The reaction YCl3(py)* + 3 H* (on O) → Y vacancy holding 3 H + YCl3(py)(g) (py = pyridine) at a top Y atom (originally bonded to 5 O) on clean Y2O3(111) surface of the bixbyite phase (1.94 nm² cell) was studied in HSE06-D3(BJ)//r2SCAN+rVV10 (remark: not checked against measurements; a state may be metastable), where its desorption energy of the volatile etch product equals 6.71 eV.
The reaction Al(acnac)* + 2 F* → Al vacancy + AlF2(acnac)(g) (acnac = 4-iminopent-2-en-2-olate) at a top Al atom (originally bonded to 6 F) on α-AlF3(01-12) at its sixfold site (1.92 nm² cell) was studied in r2SCAN+rVV10 (remark: not checked against measurements), where its desorption energy of the volatile etch product equals 5.71 eV.
Within HSE06-D3(BJ)//r2SCAN+rVV10, the reaction HfH3* + F* → Hf vacancy + HfH3F(g) at a top Hf atom (originally bonded to 6 F; already out on the surface, 6.3 Å from its lattice site) on fluorinated m-HfO2(-111), F areal density 18.3 × 10¹⁴ cm⁻² (in a rebuilt form of the surface, 1.31 nm² cell) (remark: not checked against measurements; includes a rearrangement of the surface; the surface has many rebuilt forms, and lower ones may exist; the surface is metastable, as it has a lower form) is found to have a desorption energy of the volatile etch product of 3.42 eV.
The reaction Sn(Me2amd)2* + 2 F* → Sn vacancy + SnF2(Me2amd)2(g) (Me2amd = N,N'-dimethylacetamidinate) at a top Sn atom (originally bonded to 6 F) on SnF4(001) (1.65 nm² cell) was studied in rev-vdW-DF2//r2SCAN+rVV10 (remark: not checked against measurements), where its desorption energy of the volatile etch product equals 3.81 eV.